{"formula": "monoclinic ScKSeS", "sg": "P2/m, no. 10", "xc": "r2SCAN+rVV10, with polar phonons by Feynman's polaron", "large-polaron mass m_pol (holes) [m0]": 0.713}